{"compound": "low-density amorphous InGaZnO4 (4.75 g/cm³)", "system": "O atom (bonded to 1 Ga and 2 Zn; to 1 In, 1 Ga and 2 Zn without the defect; 3.02 Å from the defect) at an O vacancy (charge 0; the missing O was bonded to 1 In and 2 Zn; nearest metals In at 2.0 Å, Zn at 2.2 Å, Zn at 2.6 Å, Ga at 3.1 Å and Ga at 3.3 Å)", "method": "LAK on r2SCAN geometries", "remark": "such values missed their lab check; a learned potential made the glass; includes a lasting rearrangement of the glass", "quadrupole coupling C_Q of ¹⁷O [MHz]": 3.62}
{"compound": "short-circuited capacitor of (100)-oriented tetragonal ZrO2 (space group P42/nmc) with (110)-oriented molybdenum electrodes", "system": "8 cation planes thick, clamped to the polar phase's lattice, pseudocubic indices, fourfold axis in the plane along the polar phase's long axis, bcc Mo strained to fit the film, abrupt single-domain model", "method": "RPBE on r2SCAN+rVV10 geometries", "remark": "not checked against measurements", "out-of-plane electric field in the film (magnitude) [MV/cm]": 0.0}
{"compound": "CHCHC(O)CCHC* → CCHC(O)CCHC* + H* on Mo(110)", "method": "r2SCAN+rVV10//rev-vdW-DF2", "remark": "the same calculation in rev-vdW-DF2 missed its lab check", "activation barrier from the adsorbed reactant [eV]": 0.90}
{"compound": "first intermediate in the aqueous cleavage of the Si-O bond of SiF3-OSi(OH)3 (a cluster model of SiO2) by HF with acetic acid", "system": "3 further explicit waters, etchant at 1 mol/L, its parts already together, associative path; at this point: adduct", "method": "ωB97M-V/SMD//B3LYP-D4", "Si-O Wiberg bond order (bond to the leaving group)": 0.69, "intrinsic atomic orbital charge on the central Si [e]": 2.06, "intrinsic atomic orbital charge on the leaving O [e]": -1.03}